DFT results

Crystal & Space group & Functional & Result \\
\hline
Ag1 Al1 Au1 Sc1 & No. 216 & DFT (r2SCAN) & C11 137 GPa; C12 109 GPa; C44 53.0 GPa \\
C32H36FeN4 & No. 2 & r2SCAN+rVV10 & C11 22.0 GPa; C12 13.2 GPa; C13 10.5 GPa; C22 17.4 GPa; C23 12.1 GPa; C33 23.9 GPa \\
Al3 Cu1 Hf1 Rh2 Zr2 & No. 38 & DFT (r2SCAN) & C44 78.4 GPa; C55 96.4 GPa; C66 100 GPa \\
La2 N2 Se1 & No. 15 & DFT (r2SCAN) & C46 -13.2 GPa \\
As1 Cd1 Pd5 & No. 123 & DFT (r2SCAN) & C11 204 GPa; C12 139 GPa; C13 123 GPa; C33 210 GPa; C44 57.6 GPa; C66 74.6 GPa \\
Ge2 Ir1 Sc3 Y3 & No. 38 & DFT (r2SCAN) & C11 131 GPa; C12 64.5 GPa; C13 63.7 GPa; C22 141 GPa; C23 45.1 GPa; C33 144 GPa \\
In2 Pd1 Pt1 Ti2 & No. 187 & DFT (r2SCAN) & C11 240 GPa; C12 148 GPa; C13 75.6 GPa; C33 201 GPa; C44 31.7 GPa \\
In1 Pd1 Sm1 & No. 189 & DFT (r2SCAN) & C11 122 GPa; C12 72.6 GPa; C13 84.4 GPa; C33 93.2 GPa; C44 41.6 GPa \\
B1 Si3 Ta5 & No. 193 & DFT (r2SCAN) & C11 447 GPa; C12 138 GPa; C13 136 GPa; C33 404 GPa; C44 140 GPa \\
Ag1 Ca2 O6 Ta1 & No. 11 & DFT (r2SCAN) & C44 61.5 GPa; C55 48.0 GPa; C66 69.3 GPa; C15 63.0 GPa; C25 -14.5 GPa; C35 19.3 GPa \\
Ca8 Sb6 Sr1 & No. 148 & r2SCAN+rVV10 & C11 63.4 GPa; C12 29.5 GPa; C13 27.2 GPa; C33 31.8 GPa; C44 26.8 GPa; C14 0.0 GPa \\
Ba2BiZnO5 & Cmc21 & DFT (r2SCAN) & C11 177 GPa; C12 50.7 GPa; C13 29.8 GPa; C22 102 GPa; C23 65.1 GPa; C33 63.4 GPa \\
MnIrPdAl & I-4m2 & DFT (r2SCAN) & C11 296 GPa; C12 113 GPa; C13 175 GPa; C33 244 GPa; C44 118 GPa; C66 89.9 GPa \\
Ca2 Ga3 Mg1 & No. 8 & DFT (r2SCAN) & C44 47.2 GPa; C55 31.5 GPa; C66 36.3 GPa; C15 -2.8 GPa; C25 10.9 GPa; C35 -5.2 GPa \\
Al2 Pt5 Sc1 & No. 139 & DFT (r2SCAN) & C11 304 GPa; C12 166 GPa; C13 167 GPa; C33 284 GPa; C44 107 GPa; C66 116 GPa \\
Ca3 N3 V1 & No. 63 & DFT (r2SCAN) & C11 168 GPa; C12 68.4 GPa; C13 54.8 GPa; C22 159 GPa; C23 50.8 GPa; C33 175 GPa \\
O12 Ta2 Y5 & No. 12 & DFT (r2SCAN) & C11 286 GPa; C12 101 GPa; C13 120 GPa; C22 299 GPa; C23 97.6 GPa; C33 260 GPa \\
Bi6 O12 Ru1 & No. 2 & DFT (r2SCAN) & C24 15.6 GPa; C25 3.4 GPa; C26 -7.7 GPa; C34 0.8 GPa; C35 12.4 GPa; C36 17.6 GPa \\
Ag4 Sr3 Zn2 & No. 12 & DFT (r2SCAN) & C11 60.2 GPa; C12 36.3 GPa; C13 27.0 GPa; C22 75.9 GPa; C23 36.9 GPa; C33 61.9 GPa \\
Ba1 Ga4 Ir2 Pd1 & No. 166 & DFT (r2SCAN) & C11 197 GPa; C12 83.1 GPa; C13 51.0 GPa; C33 122 GPa; C44 44.2 GPa; C14 -20.1 GPa \\
Al2 Mg1 Pd1 & No. 63 & DFT (r2SCAN) & C44 34.8 GPa; C55 60.3 GPa; C66 49.7 GPa \\
Sc2Ir3ZnSi4 & P-4m2 & DFT (r2SCAN) & C11 202 GPa; C12 127 GPa; C13 167 GPa; C33 258 GPa; C44 53.4 GPa; C66 34.5 GPa \\
Cu2 P4 Sr3 & No. 12 & DFT (r2SCAN) & C46 6.9 GPa \\
Cu1 O4 Sr1 & No. 2 & DFT (r2SCAN) & C44 25.4 GPa; C55 35.7 GPa; C66 38.1 GPa; C14 3.5 GPa; C15 1.8 GPa; C16 10.7 GPa \\